DFT results

crystal; space group; theory; result; experimental value
BeZn₅S₄Te₂; Cm; r²SCAN; "theoretical density 4.641 g cm⁻³; mean nearest-neighbour (NN) spacing 2.328 Å; a-axis length 14.51 Å; b-axis lattice constant 3.925 Å; c 9.403 Å; ∠(a, c) of the conventional cell 106.0 °"; -
NbTi₂Ru₃; P4/mmm; r²SCAN; "theoretical density 9.173 g cm⁻³; mean nearest-neighbour (NN) spacing 2.666 Å; a-axis length 3.086 Å; c 9.351 Å; Nb-site bond length averaged over the 14 nearest neighbours 2.894 Å"; -
CoIr₃Sb₄Se₄; R3; HSE06; "theoretical density 10.29 g cm⁻³; mean nearest-neighbour (NN) spacing 2.514 Å; a-axis length 8.687 Å; c 10.65 Å; Se-site bond length averaged over the 4 nearest neighbours 2.545 Å"; -
InAlNSb; P222₁; PBEsol; "theoretical density 5.566 g cm⁻³; mean nearest-neighbour (NN) spacing 2.203 Å; a-axis length 5.188 Å; b-axis lattice constant 6.238 Å; c 5.117 Å; N-site bond length averaged over the 4 nearest neighbours 2.074 Å"; -
SnTe2; P-3m1; r2SCAN+rVV10; "theoretical density 6.712 g cm⁻³; mean nearest-neighbour (NN) spacing 3.009 Å; a-axis length 4.251 Å; c 5.911 Å; Sn-site bond length averaged over the 6 nearest neighbours 3.009 Å"; -
Nb₄Mo; I4/m; r²SCAN; "theoretical density 8.885 g cm⁻³; mean nearest-neighbour (NN) spacing 2.787 Å; a-axis length 7.339 Å; c 3.245 Å; Nb-site bond length averaged over the 14 nearest neighbours 3.023 Å"; -
Pb3Zn2SeTe4; R3m; PBEsol; "theoretical density 8.014 g cm⁻³; mean nearest-neighbour (NN) spacing 2.980 Å; a-axis length 4.255 Å; c 53.20 Å; Zn-site bond length averaged over the 6 nearest neighbours 2.892 Å"; -
Nb2GaC; R3m; r²SCAN; "theoretical density 7.709 g cm⁻³; mean nearest-neighbour (NN) spacing 2.343 Å; a-axis length 3.115 Å; Nb-site bond length averaged over the 3 nearest neighbours 2.185 Å"; Nb2GaC (P63/mmc): density 7.73 g/cm³ (theoretical density from lattice parameters)
B2 W₀.₅Mo₀.₅; Pm3̄m; r²SCAN; "theoretical density 14.74 g cm⁻³; mean nearest-neighbour (NN) spacing 2.736 Å; a-axis length 3.159 Å; shortest W–X distance (X any atom) 2.736 Å"; -
KInO₂; R3̄m; r²SCAN; "theoretical density 5.331 g cm⁻³; mean nearest-neighbour (NN) spacing 2.344 Å; a-axis length 3.310 Å; c 18.31 Å; In-site bond length averaged over the 6 nearest neighbours 2.223 Å"; -
Tl2TiBr6; C2/m; HSE06; "theoretical density 5.263 g cm⁻³; mean nearest-neighbour (NN) spacing 2.710 Å; a-axis length 12.83 Å; b-axis lattice constant 7.423 Å; c 7.630 Å; ∠(a, c) of the conventional cell 125.6 °"; -
NaSnGaF₆; P3; rVV10; "theoretical density 4.448 g cm⁻³; mean nearest-neighbour (NN) spacing 2.042 Å; a-axis length 5.627 Å; c 4.431 Å; Na-site bond length averaged over the 6 nearest neighbours 2.415 Å"; -